We ran r2SCAN+rVV10 on the (10-11) face of AuPd2Sn4 (space group No. 166) (11.2-Å-thick slab) (remark: doubtful: it includes the strain energy of another functional's geometry) and found that its surface energy is 0.9 J/m².

When the (100) face of Pb2S3Sn (space group No. 59) (12.4-Å-thick slab) is calculated with PET-MAD-S 1.6 (machine-learned potential), the surface energy is 0.2 J/m².

When the (010) face of PdSeTe (space group No. 11) (7.8-Å-thick slab) is calculated with GGA-PBEsol, the surface energy is 0.8 J/m².

When the (11-20) face of Al2BGaP4 (space group No. 156) (3.7-Å-thick slab) is calculated with SevenNet-l3i5 (machine-learned potential), the surface energy is 0.4 J/m².

We ran GGA-PBEsol on the (010) surface of Cu2HgGeSSe3 (space group Cm) (16.1 Å film) and found that its surface energy is 0.5 J/m².

When the (10-10) face of BaMnP2Se8 (space group No. 147) (10.5-Å-thick slab) is calculated with r²SCAN, the surface energy is 0.1 J/m².

When the (11-20) surface of Nb4CuGaC2 (space group P-6m2) (7.8 Å film) is calculated with HSE (remark: doubtful: it includes the strain energy of another functional's geometry), the surface energy is 2.7 J/m².

We ran r²SCAN on the (001) face of Al2AuMg8 (space group No. 71) (14.3-Å-thick slab) and found that its surface energy is 0.7 J/m².